CH₂ on an otherwise clean Rh(111) surface (molecular adsorption, coverage 1.01 nm⁻²) was studied in rev-vdW-DF2 (remark: at best metastable, as a reacted form is lower in r2SCAN+rVV10), where its shortest interfacial C-Rh bond, adsorbate C to substrate Rh equals 2.01 angstrom.